| Formula | Symmetry | System | Method | Remark | Result |
|---|---|---|---|---|---|
| rearranged form of amorphous SiO2 with F | - | recoil ejection of SiF from the surface, kick along the outward normal to the group SiF as a whole, which has 3 Si-O bonds to the surface and whose Si lies 1.22 Å below the highest atom, 1.45 nm² cell at 0 K, one trajectory after a recoil of 23.14 eV, the departing fragment being the kicked atoms with any ligands that hung on them, less any that have broken away | r²SCAN molecular dynamics | a learned potential made the glass | normal kinetic energy of the departing fragment at 5.57 fs 20.16 eV; normal kinetic energy of the departing fragment at 11.29 fs 15.23 eV; normal kinetic energy of the departing fragment at 18.46 fs 10.39 eV; normal kinetic energy of the departing fragment at 26.48 fs 7.37 eV; normal kinetic energy of the departing fragment at 37.3 fs 4.30 eV; normal kinetic energy of the departing fragment at 50.9 fs 2.31 eV |
| the reactant complex of the gas-phase protolysis Ti(OH)2Cl2 + H2O → Ti(OH)3Cl + HCl | - | singlet | r²SCAN-D4//ωB97X-D3(BJ) | not checked against measurements | relative enthalpy at 298 K (vs. separated reactants) -40.9 kJ/mol |
| hexagonal lanthana | #164 | complex of a Ge substitutional on La and the O vacancy (GeLa–VO), charge 0, spin 1/2, on the O site with 4 La at a mean 2.39 Å, about Cs symmetry, nucleus: La with 7 O at 2.40 to 2.74 Å, 5.59 Å from the atom with the most spin | r²SCAN on HSE06 geometries | this charge is never the stable one; the isotropic part lacks core polarization | isotropic HFCC for lanthanum-139 11.9 MHz; anisotropic HF constant b of ¹³⁹La (defined by A∥ = a + 2b) 1.20 MHz |
| Y at the Σ3 (112)[1-10] symmetric tilt grain boundary of bcc Mo | - | substituting on the most compressed Mo site, one solute atom per 0.73 nm² | r²SCAN | this method missed its lab check | solute segregation energy, referenced to a substitutional site in bulk Mo (negative values favour segregation) 0.11 eV |